With HSE06, we obtain for a F<sub>O</sub>-Y<sub>Hf</sub> pair in HfSiO<sub>4</sub> in I4<sub>1</sub>/amd (charge -1, spin 1/2, about Cs symmetry, nucleus: F with 1 Si at 1.95 Å, 1 Hf at 2.34 Å and 1 Y at 2.34 Å, part of the defect, 1.95 Å from the atom with the most spin) (remark: this charge is never the stable one; in a test radical the isotropic part was over 25% off the all-electron value) a smallest-magnitude principal value of the ¹⁹F hyperfine tensor of -1.05 MHz, an intermediate-magnitude principal value of the ¹⁹F hyperfine tensor of -5.31 MHz, a largest-magnitude principal value of the ¹⁹F hyperfine tensor of -6.07 MHz and a core-polarisation correction to a<sub>iso</sub>(¹⁹F) of 0.40 MHz.
Calculations on the reaction Si-CH3 + H2S → Si-SH + CH4 of one molecule with one Si-CH3 bond in Si<sub>30</sub>C<sub>10</sub>O<sub>55</sub>H<sub>30</sub> model of organosilicate glass (SiCOH) with a methyl-to-silicon ratio of 1:3 (one bond chosen as representative, 1.83 Å long, coordination 3 O + 1 C at the attacked Si and 3 H + 1 Si at the leaving C, angles to the bond at that C 110°, 111°, 112°) with PBE0-D3(BJ) on r²SCAN+rVV10 geometries (remark: the glass is a bond-switching model) yield a theoretical E<sub>g</sub>(Γ) before the molecule arrives of 8.08 eV, a theoretical Γ–Γ gap of the periodic cell at the reactant-complex geometry of 6.43 eV, a theoretical zone-center band gap of the transition-state supercell of 5.90 eV and a theoretical cell bandgap at the Γ point after the reaction of 6.84 eV.
With r2SCAN, we obtain for S-doped GaP (F-43m, 3.9×10²⁰ cm⁻³, 1.56% of P sites substituted) (neutral dopants arranged periodically, fixed undoped r2SCAN cell, without spin-orbit interaction) (remark: not checked against measurements) an E<sub>F</sub> − E<sub>C</sub> (rigid-band approximation, undoped host at the same electron concentration) of 0.141 eV and a rigid-band DOS at E<sub>F</sub> of the host at the same n-type carrier concentration of 4.3e+21 per eV per cm³.
With LC-ωPBE-D3(BJ)/SMD//B3LYP-D4, we obtain for the aqueous cleavage of the Si-H bond of Si-H on the dimer of a nine-atom cage cut from Si(100) and capped with H (a cluster model of silicon) by F⁻ with NH4⁺ (3 further explicit waters, etchant at 1 mol/L, its parts already together, an alternative to the lowest path found, direct path with no adduct) (remark: this method missed its lab check) a ΔG‡ at 25 °C (maximum rise in G from the reactants or any prior minimum) of 136.4 kJ/mol.
With rev-vdW-DF2, we obtain for Pt(CH3)3Cp adsorbed on Si-terminated PtSi(011) (axes b < a < c) precovered with 5.7 Cl per nm² (slab cell with a surface area of 1.58 nm²) (remark: this method missed its lab check on clean surfaces) a formation energy (against Pt(CH3)3Cp(g)) of -0.43 eV.
Calculations on a Ga vacancy with added 3 H (charge 0; 2.5 Å into the amorphous InGa3Zn2O8 from the interface; nearest its centre are H at 1.0 Å, O at 1.2 Å and H at 1.4 Å) in a stack of a-HfO<sub>2</sub>-coated a-InGa<sub>3</sub>Zn<sub>2</sub>O<sub>8</sub> with PBEsol on HSE06 geometries (remark: atoms' shifts narrowly missed their lab check; one small model of the interface) yield a defect-induced initial-state O 1s core-level shift for one atom 1.2 Å from the defect center of 0.15 eV, a defect-induced initial-state O 1s binding-energy shift for one atom 1.9 Å from the defect center (lower-valued of 2 site types at that distance) of 0.11 eV, a defect-induced ΔE<sub>B</sub>(O 1s) (initial state, one atom 1.9 Å from the defect center, higher of 2 distinct values there) of 0.39 eV, a defect-induced initial-state O 1s core-level shift for one atom 2.5 Å from the defect center of -1.07 eV, a defect-induced initial-state In 3d core-level shift for one atom 3.0 Å from the defect center of 0.05 eV and a defect-induced initial-state O 1s core-level shift for one atom 3.1 Å from the defect center of 0.02 eV.
With r²SCAN on HSE06 geometries, we obtain for a Ca<sub>Al</sub>-F<sub>O</sub> pair in alpha-Al<sub>2</sub>O<sub>3</sub> in R-3c (charge +1, spin 1/2, about C1 symmetry, nucleus: Al with 6 O at 1.80 to 2.17 Å, 2.17 Å from the atom with the most spin) a ²⁷Al quadrupolar coupling constant of -6.67 MHz and a Voronoi spin population of the atom of -0.005 electrons.
Calculations on H/Co(0001) with 4.8 H atoms nm⁻² adsorbed on the originally clean surface (0.63 nm² slab cell) with rev-vdW-DF2//r²SCAN+rVV10 (remark: r2SCAN+rVV10 missed its lab check on level shifts) yield an E<sub>vac</sub> − E<sub>F</sub> of 5.19 eV and a work function change upon surface modification of -0.05 eV.
Calculations on a Hf atom (bonded to 5 O at 2.07 to 2.72 Å and 1 C at 2.20 Å; bonded to the added C; 2.7 Å into the monoclinic HfO2(001) from the electrode's outer plane) at C on O's site (1.5 Å outside the electrode's outer plane) in a stack of monoclinic HfO2(001) between Ti3AlC(001) electrodes with r²SCAN ΔSCF (remark: atoms' shifts narrowly missed their lab check; one small model of the interface; atoms move off their sites; the stack's own moments are left out; a final state screened by an electron from the metal, up to 1 eV under the poorly screened one; the oxide's binding energies are probably too high) yield a Hf 4f binding-energy shift from gaseous HfF<sub>4</sub> (Fermi-level reference for the solid, vacuum-level reference for the gas) of -9.13 eV.
With r²SCAN ΔSCF on r²SCAN+rVV10 geometries, we obtain for a C atom (bonded to 2 H, C and Zn, and to Hf of the surface) of intact adsorbed ZnEt2 on amorphous HfO<sub>2</sub> with a surface fluorine density of 6.7 nm⁻² (adsorption density 0.84 nm⁻²) (remark: its lab check passed, but had no case like this; one small patch, and a learned potential made the glass; the surface is metastable, as it has a lower form; a bond of the surface opens) an E<sub>B</sub>(C 1s) (adsorbate-free surface E<sub>vac</sub> = 0, calibrated to one experimental line) of 289.49 eV.
Calculations on the recoil ejection of WH from the surface of clean W(110) surface after addition of 14.2 H/nm² (collective kick of the WH unit (shared ligands in) along the surface normal, outward, 10 W–W, 2 W–H and 2 H–W bonds to the surface, W at −1.10 Å relative to the highest atom, 0.85 nm² cell, 0 K, one 11.74 eV trajectory) with r²SCAN molecular dynamics yield a ΔE<sub>pot</sub>(t = 16.19 fs) of 1.32 eV, a ΔE<sub>pot</sub>(t = 31.59 fs) of 3.02 eV, a ΔE<sub>pot</sub>(t = 48.69 fs) of 4.60 eV, a ΔE<sub>pot</sub>(t = 70.22 fs) of 6.54 eV, a ΔE<sub>pot</sub>(t = 94.42 fs) of 8.21 eV and a ΔE<sub>pot</sub>(t = 125.22 fs) of 9.28 eV.
With rev-vdW-DF2, we obtain for the band of the Hf-N stretch of NH bonded to Hf and Si (one mode per cell) at the reacting site after the step N-H* + HfCl4 → N-HfCl3* + HCl on Si(100)-(2×1) surface made up of H–Si–Si–NH<sub>2</sub> dimers with all NH<sub>2</sub> groups on one side of the row (1.2 nm² per periodic cell) (remark: the product may have lower forms) a harmonic vibrational frequency of 576 1/cm.
With r2SCAN, we obtain for B diffusing interstitially in Hf in P6<sub>3</sub>/mmc (highest-energy TS for 3D migration, B neighbors: 6 Hf) (remark: rough, from a coarse k-mesh) a trace of the relaxation volume tensor of 9.9 Å^3.
With LAK on r²SCAN geometries, we obtain for a Zn atom (neighbours O at 1.97, 1.97, 2.10 and 2.10 Å; nearest metal Ga at 2.84 Å; 3.76 Å from the defect) at an O vacancy holding one H (charge 0; as H on metal; the missing O was bonded to 2 Ga and 1 Zn; nearest metals Zn at 1.7 Å, Ga at 1.8 Å, Ga at 2.2 Å, Zn at 3.8 Å and Zn at 3.8 Å) in amorphous Ga-Zn mixed oxide with a molar Ga-to-Zn ratio of 2:1 (remark: not checked against measurements; a learned potential made the glass; the structure isn't a minimum in HSE06; it may ionize in a larger cell; the isotropic part lacks core polarization; this form is never the stable one in HSE06) an isotropic part of the ⁶⁷Zn hyperfine interaction of 23.4 MHz, a ⁶⁷Zn hyperfine tensor eigenvalue closest to zero of 22.1 MHz, a ⁶⁷Zn HFC tensor principal value of intermediate magnitude of 22.8 MHz and a principal ⁶⁷Zn HFCC (largest in magnitude) of 25.5 MHz.
Calculations on a C atom (bonded to 3 H and N; one of 2 alike) of intact adsorbed (3-dimethylaminopropyl)dimethylindium on amorphous InGaZnO<sub>4</sub> with 6.9 OH groups/nm² (adsorption density 0.86 nm⁻²) with PBEsol ΔSCF on r²SCAN+rVV10 geometries (remark: its lab check passed, but had no case like this; one small patch, and a learned potential made the glass; the surface is metastable, as it has a lower form; partly dissociated, with a bond stretched by over 18%; a bond of the surface opens) yield an E<sub>B</sub>(C 1s) (adsorbate-free surface E<sub>vac</sub> = 0, calibrated to one experimental line) of 290.32 eV.
With binary-encounter-Bethe (BEB) theory on G0W0 levels//ωB97X-D3(BJ), we obtain for gaseous Ge(vinyl)3 (name: trivinylgermanium) (remark: not checked against measurements) a total ionisation cross section σ<sub>ion</sub> for 50 eV electrons of 19.3 Å², a total ionisation cross section σ<sub>ion</sub> for 70 eV electrons of 19.9 Å², a total ionisation cross section σ<sub>ion</sub> for 100 eV electrons of 18.9 Å², a total ionisation cross section σ<sub>ion</sub> for 200 eV electrons of 14.5 Å², a total ionisation cross section σ<sub>ion</sub> for 500 eV electrons of 8.32 Å² and a total ionisation cross section σ<sub>ion</sub> for 1000 eV electrons of 4.99 Å².
Calculations on H<sub>i</sub> in bixbyite Y<sub>2</sub>O<sub>3</sub> (N↑ − N↓ equivalent to 1 μB at q = 0 and 0 μB at q = -1, higher-lying local minimum at q = 0) with HSE06 (remark: one charge is never the lowest (negative U); the host also self-traps holes; such barriers missed their lab check, and real ones can be far lower) yield a Marcus barrier for hole capture in charge state -1 of 0.03 eV.
With PBEsol, we obtain for monoclinic (P21/c) Hf0.5Zr0.5O2 with Al on 6.25% of the cation sites and Ta on 6.25% of the cation sites (clamped to the polar phase's (001) plane at 0% biaxial strain, in its own lowest orientation, one quasi-random Hf14Zr14Al2Ta2O64 cell) (remark: not checked against measurements) a smallest pseudocubic lattice constant of 4.996 Å, a median of the three pseudocubic lattice parameters of 5.243 Å and a pseudocubic long-axis length of 5.245 Å.
With DLPNO-CCSD(T)/CBS//B3LYP-D4 plus ωB97M-V/SMD solvation, we obtain for the aqueous reaction HF + SiF3(SiH2SiH3) → SiF4 + Si2H6 (undissociated molecules at 1 mol/L in pure water, no explicit solvent) (remark: checked against only a few measurements; the continuum hydrates HF too weakly) a Gibbs free energy of reaction at 25 °C of -131.5 kJ/mol.
With r2SCAN, we obtain for vacant O site near the junction of SiO<sub>2</sub> with the (001) surface of Ge (0.7 Å from interface 2 in a-SiO<sub>2</sub>, coordinated by 1 Ge and 1 Si) (remark: one site in one model; one charge is only metastable; the same calculation in HSE06 missed its lab check) a +2/+1 trap level above the germanium valence band edge of -0.50 eV, a +2/0 trap level above the germanium valence band edge of -1.15 eV and a +1/0 trap level above the germanium valence band edge of -1.80 eV.
With r²SCAN ΔSCF on r²SCAN+rVV10 geometries, we obtain for a Cl atom (bonded to 3 La of the surface) of reacted SiCl4 (split into Cl3Si (on La and O) and Cl (on La)) on bare hexagonal La2O3(0001) (coverage 0.83 per nm²) (remark: not checked against measurements; other products may be lower; a little less sure, as it converged slowly) a Cl 2p3/2 binding energy minus that of Cl bonded to Si in gaseous SiCl<sub>4</sub> of -4.41 eV and an electronic relaxation part of the chlorine 2p3/2 XPS shift, referenced to Cl attached to Si in SiCl<sub>4</sub> vapour of -1.57 eV.
Calculations on the reaction AlH(Cp)* → Al(Cp)* + H* on Al/Ru-terminated RuAl(110) with RPBE//rev-vdW-DF2 (remark: this method puts whole depositions too far uphill; an adsorbate's ring lies on the surface, and has nearly left its metal) yield a reaction energy E<sub>rxn</sub>, non-interacting separate adsorbates of 0.11 eV.
Calculations on randomly distributed substitutional Ag on Mo sites in Mo in Im-3m (defect-to-lattice-site ratio 6.0:100, frozen ions, orientationally averaged) with PBEsol + Kubo-Greenwood yield a residual resistivity ρ<sub>0</sub> of 36.9 μΩ cm and a specific residual resistivity of the defects ρ<sub>0</sub>/c of 6.1 μΩ cm per % of sites.
With HSE06, we obtain for a Sr<sub>Hf</sub>-W<sub>Hf</sub> pair in HfZrO<sub>4</sub> in Pc (polar orthorhombic phase, Hf and Zr in alternate (001) planes, charge +1, spin 1/2, about C1 symmetry, nucleus: Zr with 7 O at 2.03 to 2.29 Å, 4.02 Å from the atom with the most spin) (remark: this charge is never the stable one; the isotropic part is numerically unsure by about 3 MHz; the isotropic part lacks core polarization) an isotropic hyperfine parameter a for zirconium-91 of -15.9 MHz.
Calculations on the reaction O-H* + O-Y(MeCp)2* → (O)2Y(MeCp)* + MeCpH (later ligand exchange; following O-H* + Y(MeCp)3 → O-Y(MeCp)2* + MeCpH; the grafted Y is bonded to one O and one OH of the surface) on amorphous SiO<sub>2</sub> with a surface OH density of 4.1 nm⁻² (A<sub>cell</sub> = 1.45 nm²) with transition-state theory on HSE06-D3(BJ)//r²SCAN+rVV10 with a ωB97M-V cluster correction (remark: r2SCAN+rVV10 missed its lab check on barriers; one patch of a glass that a learned potential made; the products lie above the transition state) yield a log₁₀(k<sub>f</sub> / s⁻¹) from the initial state, T = 100 °C of 1.0, a log₁₀(k<sub>f</sub> / s⁻¹) from the initial state, T = 200 °C of 3.3, a log₁₀(k<sub>f</sub> / s⁻¹) from the initial state, T = 300 °C of 4.9 and a log₁₀(k<sub>f</sub> / s⁻¹) from the initial state, T = 400 °C of 6.0.
Calculations on an O atom (bonded to 1 In and 2 Ga; 2.79 Å from the defect) at an O vacancy holding one H (charge -1; as H on metal; the missing O was bonded to 2 Ga and 2 Zn; nearest metals Ga at 1.8 Å, Zn at 2.2 Å, Ga at 2.4 Å, Zn at 3.3 Å and Ga at 3.6 Å) in a-InGaZnO (In:Ga:Zn = 1:3:2) with LAK on r²SCAN geometries (remark: such values missed their lab check; a learned potential made the glass; metals trap two of the electrons, and in HSE06 such forms are almost never as stable as charge +1) yield a ¹⁷O quadrupole coupling constant (C_Q) of 4.48 MHz.
With r²SCAN with semicore states, we obtain for an O atom (bonded to 1 In and 2 Ga at 1.86 to 2.27 Å) in a-InGaZnO (In:Ga:Zn = 3:2:1) (no defects, quench #8) (remark: such values missed their lab check; a learned potential made the glass) a ¹⁷O quadrupole coupling constant (C_Q) of 5.37 MHz.
Calculations on the reaction Si-C + HBr → Si-Br + H-C of one molecule with one Si-C bond in H-free a-SiO_xC_y with 9 at.% C (cell composition Si<sub>42</sub>C<sub>10</sub>O<sub>64</sub>) (reactive Si–C bond of 1.97 Å, one chosen for a low product, attacked Si bound to 3 O and 1 C, leaving C bound to 4 Si, angles 100°, 110° and 111° to the bond) with PBE0-D3(BJ) on r²SCAN+rVV10 geometries (remark: the glass is a bond-switching model) yield a theoretical E<sub>g</sub>(Γ) before the molecule arrives of 6.84 eV, a theoretical Γ–Γ gap of the periodic cell at the reactant-complex geometry of 6.84 eV and a theoretical cell bandgap at the Γ point after the reaction of 6.69 eV.
With HSE06, we obtain for a P<sub>Si</sub>-V<sub>N</sub> pair in beta-Si<sub>3</sub>N<sub>4</sub> (N sublattice position coordinated by 3 Si atoms, mean separation 1.74 Å, total spin magnetization 1 μB (charge state +1), 0 μB (charge state 0)) (remark: one charge is never the lowest (negative U); such values missed their lab check) an E<sub>rel</sub> (q = +1, from the q = 0 geometry) of 0.85 eV, a Huang–Rhys factor for lattice relaxation after the charge-state change 0 → +1, evaluated in charge state +1 of 17, an accepting-mode phonon energy ħΩ for charge state +1, along the +1/0 configuration coordinate of 43 meV, an E<sub>rel</sub> (q = 0, from the q = +1 geometry) of 0.98 eV, a Huang–Rhys factor for lattice relaxation after the charge-state change +1 → 0, evaluated in charge state 0 of 17 and an accepting-mode phonon energy ħΩ for charge state 0, along the +1/0 configuration coordinate of 52 meV.
With HSE06 at r²SCAN's lattice, we obtain for a Sc<sub>Ga</sub>-Be<sub>i</sub> pair in GaN (Cs geometry, charge q = +2) a mean separation of the defect's beryllium atom from 3 neighbouring nitrogen atoms of 1.660 Å.
With detailed balance with unit sticking on rev-vdW-DF2, we obtain for cyclic CH(CH<sub>3</sub>)CH<sub>2</sub>CH<sub>2</sub>CH<sub>2</sub>CH<sub>2</sub> adsorbed on the Si-terminated HfSi(210) surface (lattice parameters b < c < a) (remark: this method missed its lab check on binding energies) a log10 k<sub>des</sub> (s⁻¹) at 200 °C of 10.1, a log10 k<sub>des</sub> (s⁻¹) at 300 °C of 11.2 and a log10 k<sub>des</sub> (s⁻¹) at 400 °C of 12.0.
With rev-vdW-DF2, we obtain for the band of the Mo-O stretch of O bonded to Mo and Zr (the higher in wavenumber of 2 such; one mode per cell) at the reacting site after the step MoO2Cl2 → MoO2Cl* + Cl* on clean monoclinic ZrO<sub>2</sub>(-111) surface (1.3 nm² per periodic cell) (remark: such values missed their lab check in r2SCAN+rVV10; the product may have lower forms) a harmonic vibrational frequency of 899 1/cm.